Calculations on dinickel germanide(001) surface (space group P2$_1$/m, no. 11) with r2SCAN meta-GGA (remark: on (001), next to Ni) yield a r²SCAN barrier height E$_b$ for dissociative chemisorption of gaseous H$_2$O of 0.93 eV, a r2SCAN E$_{act}$ for H$_2$O_ads dissociation of 1.41 eV, a H$_2$O dissociation TS energy (r2SCAN) of 0.93 eV and an adsorption energy ΔE$_{ads}$ of H$_2$O dissociated into neighboring fragments, calculated with r2SCAN of 0.66 eV.
Calculations on the (001) surface of Ta2WAu (space group P4/nmm) with r2SCAN meta-GGA (remark: on (001), next to Au) yield a r²SCAN barrier height E$_b$ for dissociative chemisorption of gaseous H$_2$O of 0.96 eV, a r2SCAN E$_{act}$ for H$_2$O_ads dissociation of 1.21 eV, a H$_2$O dissociation TS energy (r2SCAN) of 0.96 eV and an adsorption energy ΔE$_{ads}$ of H$_2$O dissociated into neighboring fragments, calculated with r2SCAN of 0.24 eV.